First-principles data

Compound & System & Method & Result \\
\hline
Pd5/W(110) & lowest-energy non-flat-lying structure & r2SCAN+rVV10 & shortest Pd-Pd distance in the cluster 2.60 Å; shortest bond length to surface W 2.50 Å; cluster net charge from Bader analysis -1.97 e; Hirshfeld-partitioned net spin moment on the supported cluster 0.0 μ_B; energy to detach the cluster from the support with its shape held frozen (positive if bound) 14.54 eV \\
m-HfO$_2$($\bar{1}$11)-supported Pd_5 cluster (bare support) & lowest-energy non-flat-lying structure & r2SCAN+rVV10 & shortest Pd-Pd distance in the cluster 2.52 Å; shortest bond length to surface O 2.10 Å; cluster net charge from Bader analysis -0.03 e; Hirshfeld-partitioned net spin moment on the supported cluster 1.9 μ_B; energy to detach the cluster from the support with its shape held frozen (positive if bound) 5.60 eV \\
a 5-atom Pd cluster on monolayer MoS2 & lowest heaped or upright form & r2SCAN+rVV10 & shortest Pd-Pd distance in the cluster 2.58 Å; shortest bond length to surface S 2.24 Å; cluster net charge from Bader analysis 0.48 e; Hirshfeld-partitioned net spin moment on the supported cluster 0.0 μ_B; energy to detach the cluster from the support with its shape held frozen (positive if bound) 5.61 eV \\
Pd4/Ru(0001) & most stable flat-lying geometry & r2SCAN+rVV10 & shortest Pd-Pd distance in the cluster 2.77 Å; shortest bond length to surface Ru 2.60 Å; cluster net charge from Bader analysis -0.59 e; Hirshfeld-partitioned net spin moment on the supported cluster 0.0 μ_B; energy to detach the cluster from the support with its shape held frozen (positive if bound) 11.71 eV \\